Simulation summary

Task: estimate the RPBE on rescaled rev-vdW-DF2 geometries result for inward diffusion of O at the Co/Si-terminated CoSi2(110) surface (the most weakly bound atom of an adsorbed layer of 9.9 O atoms/nm² (8 per cell), with the others left on the surface, from its most stable site on the surface to that up to 2.15 Å deep) (remark: not checked against measurements; the saddle leads to a state with a displaced host atom; not the effective barrier, as the route passes a lower minimum that would trap the atom).
Answer: energy of the saddle point relative to the starting site (without zero-point energy) 2.08 eV

Q: What does BEEF-vdW on rescaled rev-vdW-DF2 geometries give for O migration toward the Si-terminated (10-12) face of NbSi2 from below (O coverage 4.9 nm⁻² (5 per cell), least strongly bound atom, lowest-energy site at depth 2.15–4.3 Å → lowest-energy subsurface site at depth ≤ 2.15 Å, others stay on the surface) (remark: not checked against measurements; not the effective barrier, as the route passes a lower minimum that would trap the atom)?
A: The energy of the saddle point relative to the starting site (without zero-point energy) is 0.81 eV.

Q: What does RPBE on rescaled rev-vdW-DF2 geometries give for P migration toward the Al-terminated (110) face of Al3Ti from below (1.4 P atoms/nm², from the lowest-energy site at a depth of 2.15–5 Å to the lowest-energy site within 2.15 Å below the surface) (remark: not checked against measurements; metastable, as a structure with a displaced host atom lies over 1 eV lower; the saddle leads to a state with a displaced host atom; not the effective barrier, as the route passes a lower minimum that would trap the atom)?
A: The energy of the saddle point relative to the starting site (without zero-point energy) is 0.31 eV.

Q: What does r2SCAN+rVV10 on rescaled rev-vdW-DF2 geometries give for outward S diffusion at the RhSi(011) surface (MnP structure, Si termination) (axis convention b < a < c, θ(S) = 1.3 nm⁻², hop from the preferred site 0–2.15 Å deep to the preferred adsorption site) (remark: not checked against measurements; metastable, as a structure with a displaced host atom lies over 1 eV lower; the saddle leads to a state with a displaced host atom; not the effective barrier, as the route passes a lower minimum that would trap the atom)?
A: The energy of the saddle point relative to the starting site (without zero-point energy) is 0.15 eV.

Q: What does RPBE on rescaled rev-vdW-DF2 geometries give for nitrogen ingress at the Al/Rh-terminated (110) face of RhAl (adsorbed nitrogen at 5.3 atoms per nm² (4 per cell), only the most loosely bound atom below the surface, moving from its most favorable site at most 2.15 Å deep to the most favorable one between 2.15 and 4.3 Å deep) (remark: not checked against measurements; not the effective barrier, as the route passes a lower minimum that would trap the atom)?
A: The energy of the saddle point relative to the starting site (without zero-point energy) is 1.66 eV.

Task: estimate the RPBE on rescaled rev-vdW-DF2 geometries result for migration of the H atom deeper into Ir at its (111) surface (adsorbed hydrogen at 10.3 atoms per nm² (6 per cell), only the most loosely bound atom below the surface, moving from its most favorable site at most 2.15 Å deep to the most favorable one between 2.15 and 4.3 Å deep) (remark: not checked against measurements; metastable, as a structure with another adatom moved lies lower; not the effective barrier, as the route passes a lower minimum that would trap the atom).
Answer: energy of the saddle point relative to the starting site (without zero-point energy) 0.29 eV

Q: What does rev-vdW-DF2 give for F out-diffusion at the W(110) surface (1.8 F atoms/nm², from the lowest-energy site at a depth of 2.15–4.3 Å to the lowest-energy site within 2.15 Å below the surface) (remark: not checked against measurements; not the effective barrier, as the route passes a lower minimum that would trap the atom)?
A: The energy of the saddle point relative to the starting site (without zero-point energy) is 0.93 eV.

Q: What does r2SCAN+rVV10 on rescaled rev-vdW-DF2 geometries give for outward diffusion of O at the Al-terminated NiAl(100) surface (the most weakly bound atom of an adsorbed layer of 10.6 O atoms/nm² (7 per cell), with the others left on the surface, from its most stable site up to 2.15 Å deep to that on the surface) (remark: not checked against measurements; the layer reconstructs the surface, and other reconstructions may be lower; a whole plane shifted sideways, so it may depend on the slab's size; metastable, as a structure with a displaced host atom lies lower; a lower minimum on the inner side makes the barrier from there higher; the saddle leads to a state with a displaced host atom; not the effective barrier, as the route passes a lower minimum that would trap the atom)?
A: The energy of the saddle point relative to the starting site (without zero-point energy) is 0.09 eV.

Task: estimate the BEEF-vdW on rescaled rev-vdW-DF2 geometries result for outward diffusion of N at the Ru(10-11) surface (the most weakly bound atom of an adsorbed layer of 4.5 N atoms/nm² (3 per cell), with the others left on the surface, from its most stable site 2.15 to 4.3 Å deep to that up to 2.15 Å deep) (remark: not checked against measurements; not the effective barrier, as the route passes a lower minimum that would trap the atom).
Answer: energy of the saddle point relative to the starting site (without zero-point energy) 1.11 eV

Q: What does BEEF-vdW on rescaled rev-vdW-DF2 geometries give for Cl diffusion into the Si-terminated (112) surface of tetragonal MoSi2 (chlorine at 1.2 atoms per nm², moving from its lowest energy minimum at depths up to 2.15 Å to its lowest at depths of 2.15 to 4.3 Å) (remark: not checked against measurements; a host atom moved far off its site; metastable, as a structure with a displaced host atom lies over 1 eV lower; the saddle leads to a state with a displaced host atom; not the effective barrier, as the route passes a lower minimum that would trap the atom)?
A: The energy of the saddle point relative to the starting site (without zero-point energy) is 1.11 eV.